Computed values

* C18H13NO4 in P-1: r²SCAN+rVV10 cell volume per atom 9 Å³ per atom
* La6AgSn in I4/mmm: r2SCAN cell volume per atom 33 Å³ per atom
* Y4Ir7Sn6 in Im-3m: r2SCAN cell volume per atom 20 Å³ per atom
* Rb4KReO6 in C2/m: r2SCAN cell volume per atom 18 Å³ per atom
* Mg3Ru3Ge2Si in P-62m: r2SCAN cell volume per atom 15 Å³ per atom
* Rh3Pt4Cu2 in C2/m: r2SCAN cell volume per atom 14 Å³ per atom
* WPd4Cu in Pmmm: r2SCAN cell volume per atom 14 Å³ per atom
* PmTbIn2Te4 in P2/m: r²SCAN+rVV10 cell volume per atom 34 Å³ per atom